Simulation summary

crystal & symmetry & system & theory & remark & transition level above the bulk valence band (+1/-1, at the core) [eV] \\
\hline
InP & F$\bar{4}$3m, cubic & P vacancy sitting at the P core of the perfect 60° dislocation, Burgers vector 1/2⟨110⟩, line along ⟨110⟩, glide plane (111), core structure: glide set, with a 5/7 ring and a single period, one defect per 16.7 Å of line & HSE06 on r²SCAN geometries & not checked against measurements; includes the potential of a charged line, which depends on the cell & 1.09 \\